barylite-1O (BaBe<sub>2</sub>Si<sub>2</sub>O<sub>7</sub>) was studied in r2SCAN0, where its magnetization M equals 0.00 μ_B/atom.
YCuIn<sub>2</sub> (I4/mmm, no. 139) was studied in r2SCAN+rVV10, where its magnetization M equals 0.00 μ_B/atom.